Simulation summary

Crystal	Space group	Case	Method	Remark	Result	expt.
PbTe3	P4/nmm	(100) surface, 13.4 Å film	HSE12	-	calculated band gap 0.00 eV	-
NiNbSi(100)	P4/nmm, #129	7.1 Å film	DFT (r2SCAN)	-	density of states within about 0.2 eV of the Fermi energy 0.901 states/eV per atom	-
CuFeSb2O6	R3, #146	-	DFT (PBEsol)	doubtful: a reported test of magnetic order or of stability may not show what is said of it	max. atomic spin moment m_s 3.831 μB	-
Ni3Ge	-	(100)-cut slab, about 9 Å thick, with Ru for the outermost Ni	hybrid DFT (HSE06)	-	density of states within about 0.2 eV of the Fermi energy 0.614 states/eV per atom	-
Pd2YGe2	I4/mmm, #139	-	r2SCAN+SOC	-	formation energy -0.84 eV per atom	-
AlN	P42/mnm	(110) surface, 13.1 Å film	DFT-LDA	-	E_vac − E_VBM 5.93 eV	AlN (P63mc): ionisation energy = 9.5 eV (air-exposed epitaxial film, unchanged after sputter and anneal, synchrotron ARUPS)
antiperovskite Ca3SnO	Pm-3m	Cl substituting for O, 1 in 7	hybrid DFT (HSE06)	doubtful: it includes the strain energy of another functional's geometry	substitution energy 4.09 eV	-
CrNaK2H6(110)	Fm-3m, #225	5.7 Å film	GAM	doubtful: it includes the strain energy of another functional's geometry	surface energy γ 0.43 J/m²	-
antiperovskite SnBa3O	-	N_O, 1 in 8	hybrid DFT (HSE06)	doubtful	substitution energy 4.30 eV	-
SrLiSn	P-6m2	-	r2SCAN+SOC	-	cell volume per atom 28.5 Å³ per atom	-
WPt4	I4/m	(110) surface, 8.8 Å film	r2SCAN+D3(BJ)-ATM+SOC	-	WF 5.07 eV	-
PtHfGe(001)	Pnma, #62	7.6 Å film	DFT (PBEsol)	-	WF 3.74 eV	-